- Co$_{2}$Mn$_{2}$N [Cmmm]: r²SCAN mean density of states in a window of roughly ±0.2 eV centred on E$_{F}$ 0.659 states/eV per atom, spin polarization around the Fermi energy -30.48 %, largest local spin magnetic moment μ$_{spin}$ 2.984 μ_B